Computed values

formula	symmetry	case	functional	remark	electron affinity χ [eV]
V2CdCl6	C2/m	sheet, 2 layers	HSE06	not the ground state	2.98
(010)-oriented InTl4I5 surface	#71	10.3-Å-thick slab	PBEsol	-	3.10
ZnWO4 (zinc tungsten oxide)	#14	(010) surface, 9.3-Å-thick slab	HSE06	-	4.06
ordered GeSe0.25S0.25Te0.5	-	sheet	rMS-RPBEl	doubtful	3.36
(010)-oriented BiTlRbCs surface	#44	9.4-Å-thick slab	HISS	-	2.13
TlCl (thallous chloride)	#225	(001) surface, 15.8-Å-thick slab	LDA	-	3.26
Cu2InAlS2Se2	C2	(100) surface, 13.8 Å film	LDA	-	4.01
CuSe2Cl	P21/c	sheet, 2 layers	rVV10	-	5.15
(100)-oriented Al2BAs3 surface	#119	3.8-Å-thick slab	HSE06	-	3.61
(010)-oriented TaAgRb2S4 surface	#70	16.9-Å-thick slab	TM	-	2.89
Pb3Sn3SeTe5	P2/m	(110) surface, 11.6 Å film	HISS	-	4.02
(11-20)-oriented CaMg2PBi surface	#156	8.9-Å-thick slab	HSE06	-	3.13
GeSSe	-	sheet	MS-PBEl	doubtful	3.78
(010)-oriented Cd2MgSe3 surface	#44	19.2-Å-thick slab	HSE06	-	4.18
(001)-oriented GaBi3O6 surface	#14	16.2-Å-thick slab	TASK	doubtful: the cells may differ in a second way, such as a distortion that only some of them made, so their differences needn't come from the stated change	1.98
Cs4KAu5	P4/mmm	(110) surface, 11.7 Å film	HSE06	-	2.21